DFT results

| Compound | Space group | Theory | Result |
|---|---|---|---|
| Ag2GeSbTe4 | P2/m | r²SCAN+rVV10 | silver 4d occupation number per atom 9.8; occupied Ag 4d band center relative to the Fermi level -4.42 eV; germanium 4s occupation number per atom 1.8; occupied Ge 4s band center relative to the Fermi level -7.56 eV; germanium 4p occupation number per atom 2.2; antimony 5s occupation number per atom 1.9 |
| Co2 Cu1 Sc3 | P4/mmm | r2SCAN meta-GGA | optical absorption per unit volume of a small spherical particle in water between 400 and 700 nm 16 μm²/μm³; optical absorption per unit volume of a small spherical particle in water between 700 and 1350 nm 8.6 μm²/μm³ |